With DFT-PBEsol, we obtain for MgCdZnTeSe2 [C2] an electron band mass of 0.10 mₑ. With DFT-r2SCAN, we obtain for AgAlSeTe [Cc, monoclinic] an electron band mass of 0.15 mₑ. With optPBE-vdW, we obtain for In₃GaAl₂N₆ [P3m1, trigonal] an electron band mass of 0.10 mₑ. Calculations on Rb₂PdF₂I₂ [Pmm2, orthorhombic] with AM05 yield an electron band mass of 0.87 mₑ. With DFT-HSE06, we obtain for In2SiGeO6 [P31m] an electron band mass of 0.30 mₑ. Calculations on LaLuCu₂O₂Se₂ [P4mm, tetragonal] with mTASK yield an electron band mass of 0.30 mₑ. Calculations on NaN₃ [I4/mcm, tetragonal] with DFT-PBEsol yield an electron band mass of 0.98 mₑ. With DFT-PBEsol, we obtain for Al₃AsSb₂ [Imm2, orthorhombic] an electron band mass of 0.35 mₑ. With WC, we obtain for CaZn₃Te₄ [Pm, monoclinic] an electron band mass of 0.09 mₑ. Calculations on GaAsO4 [I41/amd] with vdW-DF-cx yield an electron band mass of 0.17 mₑ. With SOGGA, we obtain for BaO₄I₂ [Ccce, orthorhombic] (remark: doubtful) an electron band mass of 1.25 mₑ. Calculations on CdHg₃Se₂STe [Cm, monoclinic] with HSE12+SOC yield an electron band mass of 0.04 mₑ.